At the r²SCAN+rVV10 level, CdCl₂H₂O₂Yb (space group P3m1, #156) shows a magnetic polarization J of 0.017 T and a spin polarization at the Fermi level of -90 %.
According to r²SCAN+U, CuO₆PdY₂ (space group P2₁/c, #14) has a magnetic polarization J of 0.10 T.